GaInP2 (#12) | evGW@r2SCAN | computed bandgap 1.17 eV [measured: GaInP2 (phase not stated): band gap 1.86 eV (lattice-matched to GaAs; varies with ordering)]